First-principles data

compound  space group  case  method  result
ZrB2 (zirconium diboride)  P6/mmm, #191  vacancy-mediated Cr diffusion, on Zr's site, paired with a vacancy of Zr  r2SCAN  Bader charge of Cr in the lowest-energy configuration 1.08 e; magnetic moment of Cr in the lowest-energy state 2.29 μB; relaxation volume Ω_rel of the lowest-energy state -9.6 Å^3; closest Cr-B contact in the lowest-energy structure 2.46 angstrom; closest Cr-Zr contact in the lowest-energy structure 3.09 angstrom
TiTaN2  I4_1/amd, #141  Cr_i center, an ordered alloy  r2SCAN  Bader charge on Cr 0.47 e; local magnetic moment on Cr 0 μB; relaxation volume 18.1 Å^3; minimum Cr-N distance 1.91 angstrom; minimum Cr-Ti distance 2.07 angstrom; minimum Cr-Ta distance 2.46 angstrom